Q: What does optB86b-vdW give for a bilayer of GaSe-type GaInSe2 (Se-Ga-In-Se from the bottom) on ZrSe2 in AbC CbbC stacking (registry given bottom first, anions in caps, strained to a shared lattice constant a) (remark: not checked against measurements; sensitive to the choice of valence shells)?
A: The energy relative to AbC AccA stacking is 80.13 meV per unit cell and the interlayer spacing between the facing atomic planes is 3.690 Å.

Task: estimate the LDA result for a bilayer of GaSe-type Ga2SSe (S-Ga-Ga-Se from the bottom) on SnS2 midway between AbC AccA and AbC BaaB stacking (registry given bottom first, anions in caps, strained to a shared lattice constant a) (remark: not checked against measurements).
Answer: energy relative to AbC AccA stacking 17.60 meV per unit cell, interlayer spacing between the facing atomic planes 3.055 Å and electrostatic potential step (vacuum above minus below) 263.9 mV

Q: What does LDA give for a bilayer of GaSe-type GaInSe2 (Se-Ga-In-Se from the bottom) on SnSe2 in AbC CbbC stacking (registry given bottom first, anions in caps, strained to a shared lattice constant a) (remark: not checked against measurements)?
A: The energy relative to AbC AccA stacking is 77.65 meV per unit cell, the interlayer spacing between the facing atomic planes is 3.737 Å and the electrostatic potential step (vacuum above minus below) is -169.0 mV.